Relaxed structures from a DFT study of these cases:
- a Si dangling bond (backed by two N and one O) with P in place of the Si near the interface of Si2N2O on Si(001)
- a Si dangling bond (backed by two N and one O) near the interface of Si2N2O on Si(001)

They can include metastable forms and reference structures, such as a clean host or a free molecule. Learned potentials proposed many of the starting structures, and made any amorphous part.

A periodic cell (H7N50O25PSi160, charge -2), relaxed in r2SCAN:
243
Lattice="11.5491 0 0 0 11.5491 0 -0.0578 0.2343 28.0609" pbc="T T T"
O 7.356 7.465 0.087
N 11.327 0.233 0.165
N 3.498 3.329 0.34
Si 9.491 3.916 0.727
Si 6.545 11.486 0.686
Si 1.383 0.328 0.898
Si 5.096 3.689 0.928
Si 5.898 7.624 0.87
Si 1.359 7.766 0.91
Si 9.701 0.099 0.993
Si 10.482 7.805 0.991
Si 2.082 4.021 1.144
Si 1.897 9.806 2.036
Si 5.812 1.806 2.107
Si 9.629 5.871 2.076
Si 5.96 9.643 2.092
Si 9.53 2.067 2.246
Si 5.594 5.7 2.181
Si 9.753 9.671 2.251
Si 1.676 2.084 2.409
Si 1.922 5.982 2.362
Si 7.647 5.819 3.434
Si 3.902 9.755 3.367
Si 3.808 1.927 3.486
Si 7.626 1.992 3.584
Si 11.474 5.784 3.595
Si 7.784 9.622 3.565
Si 0.092 9.745 3.615
Si 11.363 2.038 3.734
Si 3.831 5.931 3.685
Si 3.831 0.044 4.881
Si 3.831 3.886 4.876
Si 7.671 3.944 4.892
Si 7.681 7.706 4.915
Si 11.535 7.767 4.927
Si 3.872 7.9 4.916
Si 7.697 11.584 4.91
Si 11.514 0.076 5.013
Si 11.478 3.948 5.042
Si 1.929 0.075 6.296
Si 5.757 0.065 6.257
Si 1.925 3.903 6.276
Si 5.745 3.942 6.251
Si 9.543 3.939 6.333
Si 1.93 7.789 6.274
Si 5.77 7.806 6.304
Si 9.603 7.756 6.299
Si 9.578 11.599 6.333
Si 5.761 2.012 7.607
Si 1.935 5.836 7.614
Si 5.738 5.847 7.634
Si 1.921 2.001 7.651
Si 9.585 1.999 7.664
Si 9.587 5.846 7.683
Si 1.905 9.704 7.651
Si 5.76 9.726 7.66
Si 9.577 9.679 7.677
Si -0.018 2.007 9.001
Si 3.85 2.029 8.995
Si 7.659 2.01 9.014
Si 0.006 5.812 8.987
Si 3.822 5.822 9.015
Si 7.651 5.835 9.024
Si -0.017 9.698 9.017
Si 3.832 9.72 9.022
Si 7.66 9.722 9.049
Si 0.004 7.734 10.33
Si 3.827 7.759 10.336
Si -0.012 0.098 10.369
Si 3.838 0.129 10.368
Si 7.662 0.118 10.407
Si -0.004 3.909 10.403
Si 3.817 3.909 10.421
Si 7.664 3.907 10.416
Si 7.646 7.766 10.36
Si 9.613 7.735 11.642
Si 9.615 0.112 11.725
Si 1.918 0.175 11.725
Si 5.723 7.726 11.709
Si 1.918 7.764 11.699
Si 5.732 0.135 11.768
Si 1.896 3.905 11.813
Si 5.736 3.884 11.789
Si 9.613 3.897 11.761
Si 5.698 9.682 12.985
Si 9.623 9.663 12.95
Si 1.909 9.752 12.955
Si 5.749 5.817 13.117
Si 1.928 5.873 13.119
Si 9.579 5.862 13.061
Si 9.659 1.988 13.177
Si 1.893 2.006 13.265
Si 5.723 2.014 13.252
Si 7.666 9.553 14.214
Si 3.777 9.704 14.345
Si 0.001 9.827 14.281
Si 11.498 5.988 14.397
Si 7.734 1.949 14.534
Si 3.856 5.803 14.523
Si 7.68 5.784 14.476
Si 3.796 1.997 14.72
Si 11.517 2.043 14.699
Si 7.657 11.382 15.6
Si 3.783 7.81 15.725
Si 7.599 7.756 15.737
Si -0.02 7.997 15.667
Si 7.828 3.898 15.908
Si 0.008 4.182 15.858
Si 3.799 11.455 15.913
Si 11.438 11.495 15.941
Si 3.82 4.009 16.103
Si 9.561 8.229 16.907
Si 5.844 10.696 16.895
Si 1.857 7.871 17.077
Si 5.652 8.184 17.066
Si 5.915 3.672 17.238
Si 1.825 11.11 17.25
Si 9.367 11.125 17.164
Si 9.74 4.43 17.321
Si 1.807 4.651 17.322
O 9.296 1.017 18.008
N 1.689 6.31 18.037
N 1.907 9.451 17.985
N 9.102 9.598 18.063
N 6.118 2.199 18.288
H 10.044 3.372 18.312
O 5.322 7.264 18.438
O 1.496 3.52 18.502
Si 9.77 6.59 18.463
N 1.924 0.662 18.608
Si 6.163 0.495 18.723
N 6.328 4.693 18.65
N 8.262 7.158 19.104
Si 1.72 2.21 19.414
Si 5.51 5.979 19.429
Si 8.862 1.443 19.497
Si 6.651 3.269 19.537
Si 8.301 8.854 19.48
N 4.86 11.224 19.615
Si 3.314 0.347 19.707
Si 1.114 6.562 19.681
N 11.021 7.055 19.653
Si 1.657 9.459 19.684
N 7.512 0.46 19.871
H 7.927 6.675 19.932
O 6.816 9.384 19.948
N 3.362 2.054 19.968
N 8.247 2.994 20.04
N 4.109 5.139 20.002
O 0.081 9.665 20.038
N 2.108 7.916 20.345
O 10.14 1.131 20.442
N 2.523 10.632 20.608
Si 4.11 3.415 20.661
Si 10.847 8.41 20.726
N 1.333 5.32 20.787
O 6.27 6.48 20.838
Si 5.512 10.018 20.753
N 0.788 2.499 20.935
O 5.695 3.111 20.856
N 9.228 8.795 20.951
Si 2.995 5.475 21.243
N 4.728 8.597 21.443
Si 7.509 0.332 21.581
Si 10.834 2.044 21.586
P 8.37 3.366 21.738
O 9.99 3.46 21.769
Si 1.334 3.905 21.784
Si 3.075 8.132 21.81
N 3.049 3.879 21.875
N 6.037 11.144 21.991
Si 5.909 7.453 22.112
O -0.02 8.206 22.192
Si 2.425 10.779 22.28
N 8.715 10.976 22.348
N 8.091 1.772 22.44
N 3.05 6.583 22.519
Si 8.683 9.291 22.491
O 3.619 11.726 22.725
N 7.169 8.473 22.76
O 1.077 11.428 22.839
N 2.589 9.26 22.99
Si 5.141 0.329 23.221
N 10.758 1.427 23.215
Si 9.148 0.719 23.41
N 5.171 2.04 23.385
H 6.037 2.561 23.391
N 0.797 4.255 23.432
N 5.377 6.385 23.462
H 6.8 8.787 23.659
O 7.943 6.032 23.837
Si 11.099 8.075 23.751
Si 0.818 1.087 23.892
N 10.532 6.496 23.925
N 9.733 9.124 23.922
N 2.201 2.124 23.956
Si 3.773 5.976 23.993
Si 3.875 2.608 24.305
N 3.49 4.316 24.44
Si 11.318 5.103 24.425
Si 6.529 5.954 24.597
Si 2.194 9.359 24.647
Si 1.883 3.677 24.671
Si 9.204 5.933 24.8
N 0.878 8.216 24.849
N 5.408 11.356 24.816
H 1.777 10.696 24.949
N 8.52 11.574 24.901
N 9.874 4.351 25.007
H 5.222 10.409 25.119
O 6.536 4.461 25.222
Si 9.203 10.041 25.283
O 0.563 0.712 25.449
N 3.212 6.792 25.405
O 3.457 9.301 25.737
O 6.443 7.109 25.752
N 0.678 5.53 25.867
Si 1.516 6.983 25.88
N 4.122 2.069 25.966
Si 5.417 0.972 26.076
N 6.86 1.954 26.136
O 8.069 9.193 26.1
O 8.918 6.688 26.213
N 9.793 1.745 26.312
N 1.621 3.233 26.33
O 10.412 10.495 26.278
Si 8.257 0.986 26.372
Si 9.757 3.439 26.444
Si 10.976 0.484 26.548
Si 6.87 3.62 26.6
Si 7.701 7.701 26.595
Si 3.555 7.947 26.654
Si 2.934 2.428 27.145
Si 0.796 4.417 27.265
N 8.365 3.889 27.354
N 1.996 7.672 27.391
O 5.454 11.656 27.46
O 5.771 4.223 27.576
H 10.007 8.188 27.642
N 10.781 3.991 27.688
O 4.732 8.023 27.717
O 2.398 1.004 27.776
N 8.145 0.289 27.996

A periodic cell (H7N50O25PSi160), relaxed in r2SCAN:
243
Lattice="11.5491 0 0 0 11.5491 0 -0.0578 0.2343 28.0609" pbc="T T T"
O 7.355 7.46 0.091
N 11.325 0.228 0.17
N 3.499 3.329 0.36
Si 9.49 3.91 0.717
Si 6.537 11.48 0.671
Si 1.381 0.329 0.893
Si 5.099 3.694 0.923
Si 5.894 7.622 0.858
Si 1.363 7.763 0.907
Si 9.699 0.095 0.984
Si 10.475 7.802 0.988
Si 2.072 4.019 1.14
Si 1.898 9.803 2.038
Si 5.814 1.805 2.105
Si 9.621 5.866 2.079
Si 5.964 9.636 2.093
Si 9.524 2.059 2.248
Si 5.584 5.706 2.185
Si 9.756 9.669 2.249
Si 1.67 2.082 2.412
Si 1.92 5.976 2.365
Si 7.642 5.81 3.446
Si 3.899 9.751 3.375
Si 3.807 1.913 3.484
Si 7.624 1.985 3.59
Si 11.472 5.771 3.599
Si 7.785 9.613 3.568
Si 0.091 9.743 3.615
Si 11.358 2.038 3.741
Si 3.825 5.925 3.689
Si 3.828 0.04 4.882
Si 3.832 3.877 4.868
Si 7.67 3.933 4.896
Si 7.681 7.7 4.913
Si 11.532 7.761 4.917
Si 3.865 7.892 4.914
Si 7.697 11.576 4.909
Si 11.51 0.071 5.011
Si 11.474 3.943 5.049
Si 5.742 3.934 6.249
Si 1.925 0.067 6.294
Si 5.756 0.057 6.255
Si 1.927 3.891 6.27
Si 9.54 3.932 6.337
Si 9.603 7.745 6.298
Si 1.923 7.782 6.272
Si 5.767 7.799 6.3
Si 9.577 11.591 6.335
Si 5.76 2.006 7.609
Si 1.938 5.823 7.612
Si 5.734 5.838 7.638
Si 1.922 1.993 7.651
Si 9.579 1.991 7.667
Si 9.585 5.836 7.691
Si 1.898 9.695 7.656
Si 5.761 9.72 7.665
Si 9.575 9.672 7.686
Si 3.846 2.019 8.994
Si 7.655 2.003 9.015
Si 11.529 1.997 8.996
Si 0.01 5.797 8.983
Si 3.821 5.814 9.015
Si 7.648 5.831 9.029
Si 3.828 9.711 9.022
Si 11.529 9.688 9.022
Si 7.656 9.718 9.056
Si 0.004 7.718 10.324
Si 3.824 7.751 10.335
Si -0.018 0.091 10.366
Si 3.836 0.124 10.368
Si 7.659 0.116 10.41
Si -0.005 3.896 10.399
Si 3.817 3.901 10.418
Si 7.66 3.899 10.415
Si 7.642 7.761 10.361
Si 9.612 7.725 11.638
Si 9.613 0.104 11.729
Si 1.913 0.162 11.726
Si 5.719 7.722 11.712
Si 1.917 7.754 11.699
Si 5.726 0.126 11.776
Si 1.894 3.896 11.818
Si 5.733 3.879 11.795
Si 9.611 3.89 11.764
Si 9.623 9.653 12.948
Si 1.905 9.739 12.956
Si 5.694 9.674 12.99
Si 5.745 5.812 13.12
Si 1.922 5.867 13.123
Si 9.574 5.857 13.061
Si 9.655 1.98 13.181
Si 1.891 1.996 13.267
Si 5.72 2.009 13.26
Si 7.667 9.542 14.209
Si 3.772 9.697 14.342
Si -0.002 9.822 14.28
Si 11.49 5.986 14.395
Si 7.733 1.939 14.533
Si 3.852 5.796 14.519
Si 7.677 5.777 14.473
Si 3.791 1.987 14.716
Si 11.516 2.037 14.694
Si 7.657 11.367 15.598
Si 7.598 7.75 15.737
Si 3.776 7.803 15.723
Si -0.023 7.995 15.669
Si 7.823 3.891 15.909
Si 0 4.184 15.856
Si 3.794 11.441 15.913
Si 11.434 11.49 15.94
Si 3.816 4.001 16.104
Si 9.556 8.222 16.912
Si 5.843 10.693 16.898
Si 1.852 7.866 17.083
Si 5.649 8.174 17.066
Si 5.912 3.672 17.248
Si 9.364 11.12 17.171
Si 9.736 4.42 17.329
Si 1.798 4.644 17.331
Si 1.82 11.104 17.257
O 9.293 1.014 18.003
N 1.685 6.304 18.031
N 1.902 9.445 17.981
N 9.1 9.59 18.058
N 6.115 2.198 18.282
H 10.05 3.354 18.305
O 5.318 7.259 18.432
O 1.481 3.507 18.494
Si 9.767 6.583 18.468
N 1.921 0.659 18.603
N 6.325 4.692 18.649
Si 6.161 0.495 18.727
N 8.258 7.153 19.097
Si 1.713 2.204 19.418
Si 5.505 5.976 19.433
Si 8.862 1.441 19.497
Si 6.651 3.266 19.539
Si 8.296 8.848 19.483
N 11.017 7.048 19.648
N 4.857 11.219 19.607
Si 3.311 0.344 19.707
Si 1.111 6.557 19.685
Si 1.652 9.455 19.685
N 7.51 0.458 19.867
H 7.918 6.67 19.924
O 6.81 9.382 19.932
N 3.358 2.052 19.961
N 8.248 2.993 20.035
N 4.105 5.135 19.999
O 0.074 9.657 20.029
N 2.104 7.911 20.34
O 10.14 1.126 20.438
N 2.518 10.629 20.604
Si 4.107 3.409 20.661
Si 10.842 8.404 20.725
N 1.331 5.312 20.784
O 6.268 6.478 20.835
Si 5.509 10.012 20.751
N 0.786 2.493 20.936
O 5.692 3.104 20.853
N 9.223 8.788 20.95
Si 2.992 5.47 21.245
N 4.724 8.592 21.437
Si 7.506 0.329 21.581
Si 10.832 2.037 21.587
P 8.371 3.364 21.739
O 9.99 3.455 21.767
Si 1.332 3.899 21.785
Si 3.072 8.128 21.809
N 3.047 3.873 21.875
N 6.034 11.14 21.985
Si 5.905 7.449 22.112
O -0.024 8.201 22.189
Si 2.423 10.777 22.278
N 8.712 10.971 22.348
N 8.09 1.768 22.436
N 3.045 6.579 22.519
Si 8.678 9.287 22.492
O 3.617 11.727 22.715
N 7.16 8.477 22.755
O 1.075 11.425 22.839
N 2.588 9.259 22.988
Si 5.137 0.326 23.216
N 10.756 1.423 23.218
Si 9.146 0.715 23.408
N 5.174 2.036 23.388
H 6.038 2.561 23.379
N 0.795 4.25 23.435
N 5.372 6.384 23.462
H 6.77 8.825 23.633
Si 11.095 8.071 23.748
O 7.939 6.036 23.84
Si 0.817 1.082 23.893
N 10.529 6.492 23.926
N 9.73 9.12 23.922
N 2.203 2.119 23.961
Si 3.769 5.973 23.992
Si 3.876 2.608 24.303
N 3.489 4.314 24.441
Si 11.313 5.098 24.424
Si 6.524 5.955 24.598
Si 2.19 9.36 24.644
Si 1.885 3.672 24.668
Si 9.199 5.932 24.801
N 0.874 8.216 24.848
N 5.401 11.352 24.813
H 1.776 10.696 24.948
N 8.519 11.57 24.904
N 9.869 4.347 25.011
H 5.203 10.407 25.117
O 6.539 4.46 25.225
Si 9.2 10.035 25.284
N 3.204 6.786 25.409
O 0.562 0.714 25.454
O 3.451 9.299 25.739
O 6.434 7.105 25.76
N 0.667 5.531 25.871
Si 1.508 6.982 25.876
N 4.125 2.073 25.971
Si 5.413 0.968 26.07
N 6.857 1.95 26.146
O 8.069 9.191 26.11
O 8.913 6.682 26.218
N 9.789 1.739 26.327
N 1.627 3.237 26.336
O 10.408 10.491 26.286
Si 8.253 0.98 26.37
Si 9.755 3.434 26.444
Si 10.973 0.478 26.545
Si 6.868 3.619 26.598
Si 7.696 7.698 26.591
Si 3.548 7.944 26.649
Si 2.938 2.43 27.145
Si 0.792 4.418 27.257
N 8.363 3.884 27.363
N 1.987 7.67 27.393
O 5.442 11.649 27.458
O 5.777 4.232 27.581
H 10.015 8.172 27.636
N 10.782 3.985 27.694
O 4.717 8.021 27.727
O 2.405 1.009 27.788
N 8.138 0.283 28.004

A periodic cell (H7N50O25PSi160, charge +1, net moment 1 μB), relaxed in r2SCAN:
243
Lattice="11.5491 0 0 0 11.5491 0 -0.0578 0.2343 28.0609" pbc="T T T"
O 7.36 7.461 0.091
N 11.329 0.229 0.171
N 3.5 3.331 0.361
Si 9.493 3.911 0.711
Si 6.544 11.481 0.666
Si 1.384 0.331 0.89
Si 5.1 3.693 0.922
Si 5.9 7.622 0.854
Si 1.368 7.764 0.903
Si 9.705 0.096 0.981
Si 10.478 7.804 0.989
Si 2.074 4.022 1.135
Si 1.902 9.804 2.041
Si 5.815 1.804 2.112
Si 9.624 5.867 2.081
Si 5.967 9.637 2.095
Si 9.528 2.064 2.25
Si 5.591 5.706 2.187
Si 9.762 9.67 2.251
Si 1.677 2.086 2.415
Si 1.924 5.978 2.366
Si 7.647 5.81 3.446
Si 3.903 9.753 3.374
Si 3.81 1.91 3.487
Si 7.628 1.985 3.59
Si 11.475 5.774 3.598
Si 7.789 9.616 3.566
Si 0.097 9.746 3.616
Si 11.363 2.038 3.741
Si 3.83 5.924 3.688
Si 3.835 3.878 4.873
Si 7.672 3.935 4.9
Si 7.687 7.701 4.913
Si 11.536 7.763 4.92
Si 3.869 7.893 4.915
Si 3.834 11.588 4.888
Si 7.702 11.576 4.913
Si 11.516 0.072 5.016
Si 11.479 3.946 5.052
Si 1.931 0.068 6.296
Si 5.761 0.058 6.258
Si 1.931 3.89 6.274
Si 5.746 3.932 6.252
Si 9.544 3.931 6.338
Si 9.606 7.748 6.298
Si 1.927 7.783 6.272
Si 5.772 7.8 6.297
Si 9.581 11.592 6.336
Si 5.763 2.005 7.614
Si 1.941 5.826 7.615
Si 5.738 5.84 7.638
Si 1.925 1.991 7.655
Si 9.584 1.991 7.669
Si 9.59 5.839 7.69
Si 1.903 9.695 7.658
Si 5.766 9.72 7.665
Si 9.581 9.673 7.687
Si -0.016 1.998 8.997
Si 3.852 2.02 8.997
Si 7.66 2.004 9.016
Si 0.012 5.796 8.983
Si 3.827 5.814 9.015
Si 7.652 5.829 9.027
Si -0.016 9.689 9.021
Si 3.834 9.712 9.021
Si 7.662 9.718 9.055
Si 0.008 7.72 10.321
Si 3.829 7.753 10.333
Si -0.014 0.091 10.364
Si 3.84 0.121 10.367
Si 7.663 0.114 10.409
Si -0.003 3.897 10.397
Si 3.82 3.901 10.418
Si 7.664 3.9 10.414
Si 7.648 7.762 10.358
Si 9.617 7.723 11.637
Si 9.618 0.104 11.728
Si 1.917 0.164 11.723
Si 5.725 7.72 11.711
Si 1.92 7.754 11.694
Si 5.731 0.126 11.775
Si 1.897 3.897 11.815
Si 5.737 3.879 11.794
Si 9.616 3.89 11.763
Si 1.908 9.74 12.948
Si 9.627 9.652 12.944
Si 5.7 9.674 12.987
Si 5.75 5.812 13.118
Si 1.925 5.867 13.117
Si 9.576 5.855 13.058
Si 9.658 1.981 13.177
Si 1.894 1.997 13.262
Si 5.722 2.007 13.256
Si 7.675 9.538 14.211
Si 3.772 9.696 14.339
Si 0.005 9.823 14.278
Si 11.495 5.986 14.392
Si 7.736 1.939 14.532
Si 3.854 5.797 14.516
Si 7.681 5.773 14.473
Si -0.029 2.039 14.691
Si 3.792 1.989 14.714
Si 7.656 11.368 15.593
Si 7.599 7.745 15.737
Si 3.778 7.802 15.718
Si -0.024 7.994 15.664
Si 7.825 3.889 15.908
Si 0.001 4.185 15.852
Si 3.797 11.442 15.906
Si 11.435 11.494 15.932
Si 3.819 4.002 16.099
Si 9.559 8.222 16.912
Si 5.843 10.692 16.898
Si 1.854 7.865 17.084
Si 5.649 8.172 17.067
Si 9.366 11.12 17.173
Si 5.914 3.669 17.251
Si 9.739 4.42 17.329
Si 1.801 4.646 17.332
Si 1.82 11.104 17.258
O 9.294 1.013 17.998
N 1.687 6.306 18.028
N 1.901 9.445 17.975
N 9.101 9.589 18.051
N 6.119 2.197 18.278
H 10.059 3.352 18.3
O 5.319 7.257 18.428
O 1.484 3.506 18.488
Si 9.771 6.582 18.47
N 1.924 0.659 18.598
N 6.329 4.692 18.645
Si 6.165 0.495 18.729
N 8.26 7.153 19.091
Si 1.716 2.204 19.417
Si 5.507 5.975 19.433
Si 8.866 1.441 19.496
Si 6.656 3.265 19.539
Si 8.298 8.846 19.484
N 11.021 7.047 19.646
N 4.86 11.217 19.603
Si 3.315 0.344 19.706
Si 1.116 6.557 19.687
Si 1.653 9.455 19.685
N 7.515 0.457 19.864
H 7.917 6.669 19.917
O 6.811 9.381 19.924
N 3.362 2.052 19.955
N 8.254 2.993 20.03
N 4.108 5.133 19.996
O 0.074 9.656 20.02
N 2.107 7.912 20.337
O 10.146 1.125 20.433
N 2.52 10.63 20.6
Si 4.111 3.408 20.659
Si 10.845 8.405 20.724
Si 5.513 10.01 20.749
O 5.696 3.102 20.85
N 1.336 5.31 20.782
O 6.273 6.477 20.832
N 0.79 2.492 20.933
N 9.225 8.787 20.947
Si 2.997 5.468 21.244
N 4.729 8.589 21.433
Si 7.511 0.328 21.579
Si 10.836 2.035 21.584
P 8.377 3.365 21.737
O 9.995 3.454 21.763
Si 1.335 3.898 21.784
Si 3.077 8.127 21.809
N 3.051 3.871 21.873
N 6.038 11.14 21.982
Si 5.909 7.448 22.111
O -0.019 8.204 22.186
Si 2.427 10.778 22.276
N 8.716 10.971 22.346
N 8.096 1.768 22.432
N 3.048 6.579 22.517
Si 8.682 9.286 22.492
O 3.622 11.73 22.706
N 7.163 8.478 22.752
O 1.079 11.424 22.836
N 2.595 9.259 22.986
Si 5.141 0.326 23.213
N 10.762 1.422 23.215
Si 9.152 0.715 23.404
N 5.181 2.036 23.388
H 6.045 2.56 23.377
N 0.799 4.249 23.433
N 5.376 6.384 23.461
H 6.769 8.833 23.625
Si 11.1 8.072 23.747
O 7.943 6.038 23.84
Si 0.822 1.081 23.89
N 10.534 6.494 23.924
N 9.733 9.12 23.922
N 2.208 2.117 23.96
Si 3.773 5.973 23.991
Si 3.882 2.608 24.3
N 3.493 4.313 24.439
Si 11.317 5.099 24.42
Si 6.528 5.956 24.597
Si 2.196 9.362 24.642
Si 1.89 3.67 24.663
Si 9.204 5.935 24.8
N 0.88 8.22 24.847
N 5.402 11.351 24.811
H 1.789 10.701 24.945
N 8.525 11.57 24.902
N 9.873 4.348 25.01
H 5.202 10.406 25.115
O 6.541 4.461 25.226
Si 9.205 10.034 25.283
N 3.208 6.785 25.409
O 0.568 0.714 25.453
O 3.456 9.299 25.74
O 6.437 7.105 25.761
N 0.668 5.535 25.871
Si 1.511 6.985 25.873
N 4.13 2.075 25.97
Si 5.417 0.968 26.066
N 6.862 1.949 26.146
O 8.074 9.194 26.113
O 8.919 6.685 26.218
N 9.794 1.74 26.329
N 1.631 3.239 26.334
O 10.41 10.491 26.29
Si 8.259 0.981 26.364
Si 9.761 3.436 26.44
Si 10.977 0.478 26.541
Si 6.872 3.618 26.595
Si 7.701 7.699 26.589
Si 3.553 7.943 26.647
Si 2.942 2.432 27.14
Si 0.795 4.421 27.251
N 8.368 3.884 27.362
N 1.991 7.67 27.393
O 5.447 11.651 27.458
O 5.783 4.227 27.585
H 10.017 8.175 27.638
N 10.787 3.984 27.695
O 4.718 8.02 27.731
O 2.41 1.013 27.792
N 8.144 0.285 28.007

A periodic cell (H7N50O25PSi160), relaxed in HSE06:
243
Lattice="11.5491 0 0 0 11.5491 0 -0.0578 0.2343 28.0609" pbc="T T T"
O 7.344 7.477 0.082
N 11.33 0.226 0.165
N 3.508 3.322 0.369
Si 9.506 3.911 0.726
Si 6.548 11.496 0.672
Si 1.383 0.328 0.891
Si 5.103 3.69 0.941
Si 5.888 7.629 0.852
Si 1.362 7.758 0.907
Si 9.707 0.1 0.978
Si 10.476 7.802 1.008
Si 2.083 4.014 1.141
Si 1.894 9.802 2.039
Si 5.822 1.806 2.123
Si 9.626 5.865 2.094
Si 5.965 9.646 2.089
Si 5.585 5.712 2.188
Si 9.535 2.06 2.252
Si 9.759 9.679 2.254
Si 1.676 2.08 2.413
Si 1.923 5.975 2.366
Si 3.9 9.756 3.373
Si 3.81 1.912 3.488
Si 7.643 5.813 3.451
Si 7.635 1.99 3.599
Si 11.477 5.772 3.603
Si 7.785 9.618 3.567
Si 0.094 9.745 3.618
Si 11.365 2.04 3.746
Si 3.827 5.929 3.692
Si 3.829 0.041 4.886
Si 3.835 3.879 4.868
Si 7.674 3.938 4.902
Si 7.683 7.705 4.914
Si 11.534 7.764 4.918
Si 3.866 7.899 4.915
Si 7.701 11.579 4.912
Si 11.514 0.073 5.015
Si 11.48 3.945 5.053
Si 1.928 0.07 6.298
Si 5.758 0.059 6.256
Si 1.932 3.893 6.272
Si 5.744 3.936 6.251
Si 9.544 3.936 6.341
Si 9.604 7.749 6.299
Si 1.925 7.786 6.273
Si 5.769 7.803 6.3
Si 9.58 11.593 6.337
Si 5.761 2.008 7.61
Si 1.941 5.827 7.612
Si 5.735 5.841 7.637
Si 1.924 1.996 7.653
Si 9.581 1.994 7.668
Si 9.587 5.841 7.693
Si 1.899 9.698 7.658
Si 5.762 9.723 7.665
Si 9.578 9.674 7.688
Si -0.018 2 8.997
Si 3.848 2.023 8.995
Si 7.657 2.006 9.015
Si 0.012 5.8 8.983
Si 3.823 5.818 9.015
Si 7.649 5.833 9.029
Si -0.019 9.69 9.024
Si 3.829 9.715 9.022
Si 7.658 9.721 9.056
Si 0.006 7.721 10.324
Si 3.824 7.755 10.333
Si -0.017 0.094 10.365
Si 3.837 0.127 10.368
Si 7.659 0.118 10.409
Si -0.004 3.899 10.399
Si 3.817 3.905 10.418
Si 7.661 3.902 10.414
Si 7.643 7.764 10.36
Si 9.614 7.728 11.636
Si 9.614 0.107 11.728
Si 1.914 0.165 11.725
Si 5.719 7.728 11.71
Si 1.918 7.756 11.698
Si 5.727 0.13 11.775
Si 1.894 3.898 11.818
Si 5.733 3.883 11.794
Si 9.612 3.893 11.764
Si 9.626 9.655 12.947
Si 1.907 9.742 12.953
Si 5.694 9.679 12.989
Si 5.744 5.819 13.115
Si 1.922 5.869 13.122
Si 9.574 5.86 13.059
Si 9.656 1.982 13.18
Si 1.89 1.997 13.265
Si 5.719 2.012 13.257
Si 7.668 9.548 14.204
Si 3.772 9.697 14.341
Si 0.001 9.825 14.278
Si 11.49 5.99 14.394
Si 7.732 1.944 14.529
Si 3.853 5.799 14.516
Si 7.674 5.784 14.466
Si 3.79 1.986 14.713
Si 11.515 2.037 14.693
Si 7.655 11.37 15.594
Si 3.773 7.804 15.723
Si 7.598 7.757 15.73
Si -0.024 7.999 15.669
Si 7.816 3.9 15.9
Si -0.002 4.186 15.854
Si 3.792 11.439 15.912
Si 11.436 11.489 15.941
Si 3.816 4.001 16.096
Si 9.552 8.232 16.91
Si 5.843 10.688 16.895
Si 1.85 7.865 17.086
Si 5.651 8.171 17.059
Si 5.912 3.665 17.248
Si 9.363 11.123 17.166
Si 9.726 4.434 17.314
Si 1.798 4.642 17.328
Si 1.824 11.099 17.263
O 9.292 1.009 18.005
N 1.685 6.302 18.028
N 1.903 9.443 17.983
N 9.102 9.596 18.05
N 6.117 2.194 18.278
H 10.015 3.366 18.293
O 5.328 7.245 18.417
O 1.489 3.496 18.482
Si 9.769 6.594 18.461
N 1.931 0.653 18.609
N 6.324 4.682 18.647
Si 6.163 0.492 18.727
N 8.263 7.163 19.092
Si 1.72 2.203 19.419
Si 5.506 5.97 19.427
Si 8.861 1.437 19.497
Si 6.649 3.257 19.538
Si 8.302 8.856 19.477
N 11.022 7.047 19.64
N 4.862 11.219 19.605
Si 3.316 0.341 19.71
Si 1.115 6.555 19.681
Si 1.661 9.451 19.688
N 7.509 0.458 19.866
H 7.911 6.682 19.913
O 6.817 9.39 19.93
N 3.359 2.049 19.965
N 8.247 2.986 20.033
N 4.108 5.128 19.994
O 0.087 9.652 20.037
N 2.11 7.905 20.338
O 10.142 1.128 20.433
N 2.533 10.621 20.609
Si 4.109 3.411 20.656
Si 10.848 8.4 20.72
O 5.691 3.101 20.849
N 1.34 5.311 20.78
O 6.263 6.479 20.827
Si 5.518 10.018 20.752
N 0.787 2.497 20.931
N 9.231 8.798 20.94
Si 2.997 5.471 21.238
N 4.732 8.598 21.436
Si 7.51 0.329 21.578
Si 10.832 2.039 21.58
P 8.372 3.352 21.729
O 9.985 3.45 21.759
Si 1.338 3.898 21.785
Si 3.081 8.131 21.802
N 3.052 3.876 21.873
N 6.037 11.148 21.987
Si 5.906 7.449 22.105
O -0.034 8.181 22.186
Si 2.431 10.774 22.283
N 8.71 10.97 22.349
N 8.102 1.765 22.425
N 3.065 6.582 22.508
Si 8.683 9.287 22.484
N 7.167 8.473 22.743
O 3.625 11.713 22.738
O 1.09 11.438 22.834
N 2.583 9.251 22.985
Si 5.144 0.328 23.225
N 10.763 1.421 23.207
Si 9.154 0.716 23.399
N 5.174 2.037 23.397
H 6.03 2.57 23.365
N 0.794 4.251 23.431
N 5.38 6.388 23.463
H 6.782 8.814 23.623
Si 11.091 8.066 23.746
O 7.945 6.032 23.848
Si 0.823 1.09 23.886
N 10.528 6.491 23.944
N 9.732 9.123 23.915
N 2.201 2.134 23.961
Si 3.776 5.978 23.986
Si 3.872 2.612 24.304
N 3.49 4.321 24.438
Si 11.313 5.095 24.424
Si 6.531 5.969 24.603
Si 2.181 9.348 24.64
Si 1.886 3.688 24.674
Si 9.2 5.931 24.815
N 0.871 8.203 24.843
N 5.416 11.361 24.822
H 1.746 10.68 24.935
N 8.535 11.583 24.901
N 9.875 4.351 25.024
H 5.191 10.426 25.133
O 6.545 4.489 25.257
Si 9.209 10.044 25.275
O 0.565 0.714 25.444
N 3.206 6.797 25.399
O 6.441 7.135 25.746
O 3.435 9.304 25.742
N 0.695 5.509 25.858
Si 1.513 6.975 25.867
N 4.13 2.081 25.97
Si 5.427 0.988 26.067
N 6.873 1.964 26.144
O 8.088 9.2 26.107
O 8.906 6.686 26.226
N 9.801 1.745 26.33
N 1.639 3.233 26.34
O 10.414 10.497 26.278
Si 8.265 0.989 26.37
Si 10.979 0.481 26.54
Si 9.767 3.438 26.454
Si 6.884 3.627 26.612
Si 7.699 7.713 26.588
Si 3.539 7.949 26.647
Si 2.946 2.429 27.15
Si 0.806 4.412 27.257
N 8.38 3.884 27.376
N 1.981 7.661 27.389
O 5.456 11.679 27.462
O 5.798 4.218 27.61
N 10.795 3.991 27.7
O 4.704 8.018 27.728
H 10.01 8.164 27.658
O 2.409 1.011 27.794
N 8.147 0.295 28.004
